DFT results

Task: estimate the DD-PBE0 on HSE06 geometries result for a nearest-neighbor Sc_Si–Mg_Si pair in 4H-SiC (P63mc, No. 186) (4H polytype, charge 0, spin 3/2, on the hexagonal site of Si and the quasi-cubic site of Si, about Cs symmetry, nucleus: Si with 4 C at 1.85 to 1.89 Å, 3.49 Å from the atom with the most spin, mean of 2 alike) (remark: the ground state is unsure; the isotropic part lacks core polarization).
Answer: isotropic ²⁹Si hyperfine coupling a 7.67 MHz and axial ²⁹Si hyperfine coupling b (A∥ = a + 2b) -0.48 MHz